Simulation summary

Compound	Space group	Case	Functional	Remark	²⁵Mg isotropic hyperfine coupling constant [MHz]	Anisotropic ²⁵Mg hyperfine coupling constant b (A∥ = a + 2b) [MHz]
m-ZrO₂	-	(Mg_{Zr} + F_{O}) complex, charge 0, spin 1/2, on the O site with 3 Zr at a mean 2.09 Å, about C1 symmetry, nucleus: Mg with 1 F at 2.06 Å and 6 O at 2.14 to 2.45 Å, part of the defect, 2.18 Å from the atom with the most spin	DD-PBE0 on HSE06 geometries	this charge is never the stable one; the isotropic part lacks core polarization	2.12	-0.27
MgO	Fm-3m	Ag on Mg's site, charge +2, spin 1/2, about D4h symmetry, nucleus: Mg with 6 O at 2.04 to 2.11 Å, 4.28 Å from the atom with the most spin, mean of 2 alike	PBEsol on HSE06 geometries	the isotropic part lacks core polarization	-1.70	-0.53